DFT results

We ran transition-state theory on optB88-vdW//r2SCAN+rVV10 on the reaction O-[C3H9Si]* + Ni(dmap)2 → O-Ni(dmap)* + [C3H9Si]dmap (Ni(dmap)2 = bis(1-dimethylamino-2-propoxo)nickel) at a full inhibitor layer of (dimethylamino)trimethylsilane (bound by SiMe3(NMe2) + H* → SiC3H9* + C2H7N; 0.7 per nm²) on methylated amorphous SiO2 (a model of SiOCH), with 2.8 Si-CH3 and 1.4 OH per nm² (1.45 nm² cell, gas at 10 Pa) (remark: not checked against measurements; an unconfirmed saddle; one patch of a glass that a learned potential made; the separated products may be too high; the slab may have a lower form; with estimated vibrations) and found that its log10 of the net rate per site in s⁻¹, ignoring competing reactions (150 °C) is -15.5, its log10 of the net rate per site in s⁻¹, ignoring competing reactions (250 °C) is -12.8 and its log10 of the net rate per site in s⁻¹, ignoring competing reactions (350 °C) is -10.9.